SevenNet-0 (machine-learned potential) run on Sr2Zr2Sb2OF2 (I4/mmm, No. 139), (1 0 0) facet, slab thickness = 8.6 Å finished: surface energy γ = 0.68 J/m2
GGA-PBEsol run on Pd3CuGa2 (Ibam), (010) surface, 13.1 Å film finished: electronic density of states near the Fermi level (within about 0.2 eV) = 0.310 states/eV per atom